First-principles data

Formula & Symmetry & Functional & Remark & Result \\
\hline
Li2TeO4 & P4122 & r2SCAN & - & 11 component of the elastic stiffness tensor in Voigt notation 140 GPa; 12 component of the elastic stiffness tensor in Voigt notation 37.6 GPa; 13 component of the elastic stiffness tensor in Voigt notation 52.4 GPa; 33 component of the elastic stiffness tensor in Voigt notation 112 GPa; 44 component of the elastic stiffness tensor in Voigt notation 60.6 GPa; 66 component of the elastic stiffness tensor in Voigt notation 34.5 GPa \\
SrIn(BF$_{4}$)F$_{2}$ & P1 & r²SCAN+rVV10 & - & 24 component of the elastic stiffness tensor in Voigt notation -0.5 GPa; 25 component of the elastic stiffness tensor in Voigt notation -0.8 GPa; 26 component of the elastic stiffness tensor in Voigt notation 0.1 GPa; 34 component of the elastic stiffness tensor in Voigt notation -1.3 GPa; 35 component of the elastic stiffness tensor in Voigt notation -0.1 GPa; 36 component of the elastic stiffness tensor in Voigt notation -3.3 GPa \\
CuGaSeS & I2$_{1}$2$_{1}$2$_{1}$ & r2SCAN & - & 44 component of the elastic stiffness tensor in Voigt notation 49.0 GPa; 55 component of the elastic stiffness tensor in Voigt notation 47.1 GPa; 66 component of the elastic stiffness tensor in Voigt notation 50.0 GPa \\
SrCu$_{6}$Sb$_{2}$ & P4/mmm & r2SCAN & - & 11 component of the elastic stiffness tensor in Voigt notation 141 GPa; 12 component of the elastic stiffness tensor in Voigt notation 18.4 GPa; 13 component of the elastic stiffness tensor in Voigt notation 48.9 GPa; 33 component of the elastic stiffness tensor in Voigt notation 99.1 GPa; 44 component of the elastic stiffness tensor in Voigt notation 25.6 GPa; 66 component of the elastic stiffness tensor in Voigt notation 4.0 GPa \\
AgMoO2(PO4) & P21/c & r2SCAN & - & 46 component of the elastic stiffness tensor in Voigt notation 0.4 GPa \\
Cu$_{2}$CdGeTe$_{2}$Se$_{2}$ & Fmm2 & r²SCAN+rVV10 & - & 44 component of the elastic stiffness tensor in Voigt notation 31.6 GPa; 55 component of the elastic stiffness tensor in Voigt notation 30.6 GPa; 66 component of the elastic stiffness tensor in Voigt notation 14.4 GPa \\
V$_{2}$H (divanadium hydride) & I4$_{1}$/amd & r2SCAN & elastically unstable & 11 component of the elastic stiffness tensor in Voigt notation 308 GPa; 12 component of the elastic stiffness tensor in Voigt notation 168 GPa; 13 component of the elastic stiffness tensor in Voigt notation 123 GPa; 33 component of the elastic stiffness tensor in Voigt notation 398 GPa; 44 component of the elastic stiffness tensor in Voigt notation 55.1 GPa; 66 component of the elastic stiffness tensor in Voigt notation -6.2 GPa \\
CuP$_{10}$ & P$\bar{1}$ & r²SCAN+rVV10 & - & 45 component of the elastic stiffness tensor in Voigt notation -2.5 GPa; 46 component of the elastic stiffness tensor in Voigt notation 1.2 GPa; 56 component of the elastic stiffness tensor in Voigt notation 0.9 GPa \\